| formula | symmetry | system | functional | remark | result |
|---|---|---|---|---|---|
| Ba3SnO4 | - | isolated sheet, uniaxially strained by -1% along a shortest lattice vector | PBEsol | doubtful | VBM depth below vacuum 3.54 eV |
| orthorhombic WMo | Cmmm | under biaxial strain of -1.2% in the (001) plane | PBE | without LO-TO splitting | highest Γ-point phonon frequency 244 cm^-1 |
| tin selenide (SnSe) | - | isolated sheet, in the unit cell of GeSe | PBEsol | - | lowest Γ-point phonon frequency excluding acoustic modes (imaginary reported as negative) 30.77 cm^-1 |
| CoBC | P-6m2 | at 3 GPa | PBEsol | - | atomic volume 7.4 Å^3/atom |